Computed values

According to DD-r2SCANH, Li4HgSb2 (R-3m) has a theoretical lowest direct bandgap of 1.699 eV.
According to DFT-HSE06, Cu3Au-type InPt3 (+1.2% uniaxial strain parallel to [001]) has a theoretical energy band gap of 0.0 eV. Experiment gives unstrained InPt3 (Cu3Au type, Pm-3m) a band gap of 0 eV (a metal, no gap).
According to HISS, tetragonal PtCo2Ni (P4/mmm, #123) has a mean atomic volume of 13 Å³ per atom.
At the DFT-PBEsol level, HfIr5Al4 (P4/mmm) shows a mean atomic volume of 14 Å³ per atom.